Task: estimate the HSE06 result for MoNa3Cl6 (No. 163).
Answer: computed widest gap near the Fermi level 3.740 eV, computed gap between filled and empty levels 3.740 eV and largest spin moment on one atom 2.315 μB

Task: estimate the HSEsol result for the (110) surface of Sn2Ag4La3Ge2 (No. 12) (6.5 Å slab).
Answer: density of states within about 0.2 eV of the Fermi level 0.578 states/eV per atom